wolfram [Im3̄m], Iᵢ diffusion, in 1 bar HI + 1 bar H₂, dilute limit assumed, compound phases excluded by RPBE + harmonic transition-state theory on rescaled r2SCAN geometries and vibrations (remark: not checked against measurements; the small cell strains the interstitial, raising its energy; the small cell strains the saddle, raising its energy) => log₁₀[Φ/(atoms m⁻¹ s⁻¹)] at 100 °C -180.8, log₁₀[Φ/(atoms m⁻¹ s⁻¹)] at 400 °C -92.9, log₁₀[Φ/(atoms m⁻¹ s⁻¹)] at 800 °C -52.0
metallic rhodium [Fm3̄m], Sᵢ diffusion, in 1 bar H₂S + 1 bar H₂, dilute limit assumed, compound phases excluded by r2SCAN + harmonic transition-state theory (remark: not checked against measurements; the small cell strains the saddle, raising its energy) => log₁₀[Φ/(atoms m⁻¹ s⁻¹)] at 100 °C -33.3, log₁₀[Φ/(atoms m⁻¹ s⁻¹)] at 400 °C -9.7, log₁₀[Φ/(atoms m⁻¹ s⁻¹)] at 800 °C 1.4
RhAl [Pm-3m], Cl migration by the interstitial mechanism, under 1 bar of Cl2, as if the solution stayed dilute and no compound formed by RPBE + harmonic transition-state theory on rescaled r2SCAN geometries and vibrations (remark: not checked against measurements; the small cell strains the interstitial, raising its energy; the small cell strains the saddle, raising its energy) => log₁₀[Φ/(atoms m⁻¹ s⁻¹)] at 100 °C -79.8, log₁₀[Φ/(atoms m⁻¹ s⁻¹)] at 400 °C -36.4, log₁₀[Φ/(atoms m⁻¹ s⁻¹)] at 800 °C -16.2
titanium diboride [P6/mmm], Oᵢ diffusion, parallel to the (001) plane, where diffusion is fastest, p(O₂) = 1 bar, dilute limit, compound formation neglected by r2SCAN+rVV10 + harmonic transition-state theory on rescaled r2SCAN geometries and vibrations (remark: not checked against measurements) => log₁₀[Φ/(atoms m⁻¹ s⁻¹)] at 100 °C -25.4, log₁₀[Φ/(atoms m⁻¹ s⁻¹)] at 400 °C -6.4, log₁₀[Φ/(atoms m⁻¹ s⁻¹)] at 800 °C 2.5
nickel monosilicide [Pnma], Fᵢ diffusion, via kick-out of Si by F, along the fastest direction [010], p(HF) = p(H₂) = 1 bar, assuming a dilute solution and no compound formation by PBEsol + harmonic transition-state theory on rescaled r2SCAN geometries and vibrations (remark: not checked against measurements) => log₁₀[Φ/(atoms m⁻¹ s⁻¹)] at 100 °C -37.4, log₁₀[Φ/(atoms m⁻¹ s⁻¹)] at 400 °C -12.8, log₁₀[Φ/(atoms m⁻¹ s⁻¹)] at 800 °C -1.3
titanium(III) nitride [Fm3̄m], Heᵢ diffusion, at 1 bar He, assuming a dilute solution and no compound formation by RPBE + harmonic transition-state theory on rescaled r2SCAN geometries and vibrations (remark: not checked against measurements) => log₁₀[Φ/(atoms m⁻¹ s⁻¹)] at 100 °C -63.1, log₁₀[Φ/(atoms m⁻¹ s⁻¹)] at 400 °C -27.7, log₁₀[Φ/(atoms m⁻¹ s⁻¹)] at 800 °C -11.4
Cu [Fm-3m], H migration by the interstitial mechanism, no tunneling, under 1 bar of H2, as if the solution stayed dilute and no compound formed by r2SCAN + harmonic transition-state theory (remark: this method missed its lab check on activation energies) => log₁₀[Φ/(atoms m⁻¹ s⁻¹)] at 100 °C 8.1, log₁₀[Φ/(atoms m⁻¹ s⁻¹)] at 400 °C 13.2, log₁₀[Φ/(atoms m⁻¹ s⁻¹)] at 800 °C 15.5
rhodium monosilicide [Pnma], Bᵢ diffusion, along the [100] axis of most rapid transport, exposed to B₂H₆ and H₂ at 1 bar each, treated as a dilute solid solution with no compound precipitation by r2SCAN+rVV10 + harmonic transition-state theory on rescaled r2SCAN geometries and vibrations (remark: not checked against measurements) => log₁₀[Φ/(atoms m⁻¹ s⁻¹)] at 100 °C -1.7, log₁₀[Φ/(atoms m⁻¹ s⁻¹)] at 400 °C 11.4
ruthenium monoaluminide [Pm3̄m], Nᵢ diffusion, in 1 bar NH₃ + 1 bar H₂, dilute limit assumed, compound phases excluded by PBEsol + harmonic transition-state theory on rescaled r2SCAN geometries and vibrations (remark: not checked against measurements) => log₁₀[Φ/(atoms m⁻¹ s⁻¹)] at 100 °C -18.4, log₁₀[Φ/(atoms m⁻¹ s⁻¹)] at 400 °C 0.5, log₁₀[Φ/(atoms m⁻¹ s⁻¹)] at 800 °C 9.4
palladium [Fm3̄m], Nᵢ diffusion, N₂ pressure of 1 bar, dilute limit assumed, compound phases excluded by r2SCAN+rVV10 + harmonic transition-state theory on rescaled r2SCAN geometries and vibrations (remark: the same calculation in r2SCAN missed its lab check on diffusivities; run without spin, though r2SCAN would give the crystal moments) => log₁₀[Φ/(atoms m⁻¹ s⁻¹)] at 100 °C -11.3, log₁₀[Φ/(atoms m⁻¹ s⁻¹)] at 400 °C 1.9, log₁₀[Φ/(atoms m⁻¹ s⁻¹)] at 800 °C 8.0
Al [Fm-3m], B migration by the interstitial mechanism, under 1 bar each of B2H6 and H2, as if the solution stayed dilute and no compound formed by r2SCAN+rVV10 + harmonic transition-state theory on rescaled r2SCAN geometries and vibrations (remark: the same calculation in r2SCAN missed its lab check on diffusivities) => log₁₀[Φ/(atoms m⁻¹ s⁻¹)] at 100 °C -4.4, log₁₀[Φ/(atoms m⁻¹ s⁻¹)] at 400 °C 10.2
elemental ruthenium [P6₃/mmc], Oᵢ diffusion, along the [001] axis of most rapid transport, exposed to H₂O and H₂ at 1 bar each, treated as a dilute solid solution with no compound precipitation by RPBE + harmonic transition-state theory on rescaled r2SCAN geometries and vibrations (remark: the same calculation in r2SCAN missed its lab check on diffusivities; reaching this path from the most stable site may cost more) => log₁₀[Φ/(atoms m⁻¹ s⁻¹)] at 100 °C -44.2, log₁₀[Φ/(atoms m⁻¹ s⁻¹)] at 400 °C -15.5, log₁₀[Φ/(atoms m⁻¹ s⁻¹)] at 800 °C -2.1
hafnium metal [P6₃/mmc], Oᵢ diffusion, fast-diffusion direction, little anisotropy, H₂O/H₂ atmosphere at 1 bar per gas, dilute-limit model excluding compound formation by r2SCAN+rVV10 + harmonic transition-state theory on rescaled r2SCAN geometries and vibrations (remark: the same calculation in r2SCAN missed its lab check on diffusivities; beyond the dilute limit, so only a formal value) => log₁₀[Φ/(atoms m⁻¹ s⁻¹)] at 100 °C 41.2, log₁₀[Φ/(atoms m⁻¹ s⁻¹)] at 400 °C 32.0, log₁₀[Φ/(atoms m⁻¹ s⁻¹)] at 800 °C 27.9
nickel monoaluminide [Pm3̄m], Brᵢ diffusion, in 1 bar HBr + 1 bar H₂, dilute limit assumed, compound phases excluded by RPBE + harmonic transition-state theory on rescaled r2SCAN geometries and vibrations (remark: not checked against measurements; the small cell strains the interstitial, raising its energy; the small cell strains the saddle, raising its energy) => log₁₀[Φ/(atoms m⁻¹ s⁻¹)] at 100 °C -92.5, log₁₀[Φ/(atoms m⁻¹ s⁻¹)] at 400 °C -43.7, log₁₀[Φ/(atoms m⁻¹ s⁻¹)] at 800 °C -21.0
Mo [Im-3m], B migration by the interstitial mechanism, under 1 bar each of B2H6 and H2, as if the solution stayed dilute and no compound formed by r2SCAN + harmonic transition-state theory (remark: this method missed its lab check on diffusivities) => log₁₀[Φ/(atoms m⁻¹ s⁻¹)] at 100 °C -11.7, log₁₀[Φ/(atoms m⁻¹ s⁻¹)] at 400 °C 5.9, log₁₀[Φ/(atoms m⁻¹ s⁻¹)] at 800 °C 14.1
elemental tantalum [Im3̄m], Oᵢ diffusion, in 1 bar H₂O + 1 bar H₂, dilute limit assumed, compound phases excluded by PBEsol + harmonic transition-state theory on rescaled r2SCAN geometries and vibrations (remark: the same calculation in r2SCAN missed its lab check on diffusivities; beyond the dilute limit, so only a formal value) => log₁₀[Φ/(atoms m⁻¹ s⁻¹)] at 100 °C 25.0, log₁₀[Φ/(atoms m⁻¹ s⁻¹)] at 400 °C 23.0, log₁₀[Φ/(atoms m⁻¹ s⁻¹)] at 800 °C 22.1
copper dialuminide [I4/mcm], Brᵢ diffusion, along [001], where transport is fastest, 1 bar Br₂ atmosphere, treated as an ideal dilute solution without compound formation by RPBE + harmonic transition-state theory on rescaled r2SCAN geometries and vibrations (remark: not checked against measurements; the small cell strains the interstitial, raising its energy; the small cell strains the saddle, raising its energy; the whole cell distorts at a saddle, so it may depend much on the cell's size; one saddle of the network is mostly a move of host atoms, with an assumed prefactor; one hop wasn't confirmed by a DFT saddle, so a barrier may be higher) => log₁₀[Φ/(atoms m⁻¹ s⁻¹)] at 100 °C -29.2, log₁₀[Φ/(atoms m⁻¹ s⁻¹)] at 400 °C -8.3, log₁₀[Φ/(atoms m⁻¹ s⁻¹)] at 800 °C 1.5
iridium [Fm3̄m], Bᵢ diffusion, in 1 bar B₂H₆ + 1 bar H₂, dilute limit assumed, compound phases excluded by PBEsol + harmonic transition-state theory on rescaled r2SCAN geometries and vibrations (remark: the same calculation in r2SCAN missed its lab check on diffusivities) => log₁₀[Φ/(atoms m⁻¹ s⁻¹)] at 100 °C -17.6, log₁₀[Φ/(atoms m⁻¹ s⁻¹)] at 400 °C 2.6
scandium trialuminide [Pm3̄m], Fᵢ diffusion, F₂ pressure of 1 bar, dilute limit assumed, compound phases excluded by r2SCAN+rVV10 + harmonic transition-state theory on rescaled r2SCAN geometries and vibrations (remark: not checked against measurements; beyond the dilute limit, so only a formal value) => log₁₀[Φ/(atoms m⁻¹ s⁻¹)] at 100 °C 39.4, log₁₀[Φ/(atoms m⁻¹ s⁻¹)] at 400 °C 30.2, log₁₀[Φ/(atoms m⁻¹ s⁻¹)] at 800 °C 25.9
iridium monosilicide [Pnma], Oᵢ diffusion, along the [010] axis of most rapid transport, exposed to H₂O and H₂ at 1 bar each, treated as a dilute solid solution with no compound precipitation by r2SCAN+rVV10 + harmonic transition-state theory on rescaled r2SCAN geometries and vibrations (remark: not checked against measurements; one hop wasn't confirmed by a DFT saddle, so a barrier may be higher) => log₁₀[Φ/(atoms m⁻¹ s⁻¹)] at 100 °C -15.9, log₁₀[Φ/(atoms m⁻¹ s⁻¹)] at 400 °C 0.0, log₁₀[Φ/(atoms m⁻¹ s⁻¹)] at 800 °C 7.5
NbAl3 [I4/mmm], F migration by the interstitial mechanism, in the fastest direction, within the (001) plane, under 1 bar each of HF and H2, as if the solution stayed dilute and no compound formed by RPBE + harmonic transition-state theory on rescaled r2SCAN geometries and vibrations (remark: not checked against measurements; a lower path may have been missed; the barrier differs much at the rougher settings that chose the path) => log₁₀[Φ/(atoms m⁻¹ s⁻¹)] at 100 °C -19.4, log₁₀[Φ/(atoms m⁻¹ s⁻¹)] at 400 °C -2.8, log₁₀[Φ/(atoms m⁻¹ s⁻¹)] at 800 °C 5.0
TiAl3 [I4/mmm], O migration by the interstitial mechanism, in the fastest direction, nearly isotropic, under 1 bar of O2, as if the solution stayed dilute and no compound formed by PBEsol + harmonic transition-state theory on rescaled r2SCAN geometries and vibrations (remark: not checked against measurements; beyond the dilute limit, so only a formal value) => log₁₀[Φ/(atoms m⁻¹ s⁻¹)] at 100 °C 43.8, log₁₀[Φ/(atoms m⁻¹ s⁻¹)] at 400 °C 32.3, log₁₀[Φ/(atoms m⁻¹ s⁻¹)] at 800 °C 27.0
nickel [Fm3̄m], Cᵢ diffusion, ferromagnetic state, at 1 bar CH₄ and 1 bar H₂, dilute-solution approximation, ignoring compound formation by r2SCAN + harmonic transition-state theory on rescaled RPBE geometries and vibrations (remark: the same calculation in RPBE missed its lab check on diffusivities; this functional tends to overestimate metals' moments) => log₁₀[Φ/(atoms m⁻¹ s⁻¹)] at 100 °C -22.2, log₁₀[Φ/(atoms m⁻¹ s⁻¹)] at 400 °C 0.4, log₁₀[Φ/(atoms m⁻¹ s⁻¹)] at 800 °C 11.2
tantalum(IV) carbide [Fm3̄m], Clᵢ diffusion, at rest Cl takes a site of C and pushes that atom out, under 1 bar of Cl2, as if the solution stayed dilute and no compound formed by PBEsol + harmonic transition-state theory on rescaled r2SCAN geometries and vibrations (remark: not checked against measurements; the small cell strains the interstitial, raising its energy; the small cell strains the saddle, raising its energy; a lower path may have been missed) => log₁₀[Φ/(atoms m⁻¹ s⁻¹)] at 100 °C -138.2, log₁₀[Φ/(atoms m⁻¹ s⁻¹)] at 400 °C -68.8, log₁₀[Φ/(atoms m⁻¹ s⁻¹)] at 800 °C -36.6